r2SCAN run on ordered In0.25Ga0.5Al0.25As [Pmm2] finished: density = 4.998 g/cm³, mean distance to the nearest neighbour = 2.483 Å, lattice constant a = 4.079 Å, lattice constant b = 4.083 Å, lattice constant c = 11.59 Å, mean distance from the As site to its 4 nearest neighbours = 2.504 Å